Calculations on KNaNpO₃ (space group C2/m, monoclinic) with DFT-r2SCAN (remark: the magnetic order is undecided) yield a net moment of 0.50 μB/atom.
Calculations on Ca₄SiO₂ (space group I4/mmm, tetragonal) with DFT-r2SCAN yield a net moment of 0.00 μB/atom.
Calculations on Fr₃KPt₂BiSb₃ (space group Pm, monoclinic) with r²SCAN+rVV10 yield a net moment of 0.00 μB/atom.
With r²SCAN+rVV10, we obtain for NiMnS₂ (space group I4̄2d, tetragonal) a net moment of 0.75 μB/atom.
With r²SCAN+rVV10, we obtain for antimony(III) sulfide (space group R3̄m, rhombohedral) a net moment of 0.00 μB/atom.
With r²SCAN+U, we obtain for CuNiCoFeO₄ (space group Pbca, orthorhombic) a net moment of 0.00 μB/atom.
With DFT-r2SCAN, we obtain for Y₃Ge (space group Pnma, orthorhombic) (remark: the magnetic order is undecided) a net moment of 0.28 μB/atom.
With DFT-r2SCAN, we obtain for Ca3AsP (space group Pnma) a net moment of 0.00 μB/atom.
With r²SCAN+U, we obtain for Ba₄Ni₂ScRuO₁₂ (space group R3m, rhombohedral) a net moment of 0.00 μB/atom.
With DFT-r2SCAN, we obtain for Li2Ru2Si2B (space group I4/mmm) a net moment of 0.00 μB/atom.
Calculations on Ca₃ZrO₅ (space group P3, trigonal) with DFT-r2SCAN yield a net moment of 0.00 μB/atom.
Calculations on NaCu2Se2 (space group Amm2) with r²SCAN+rVV10 yield a net moment of 0.00 μB/atom.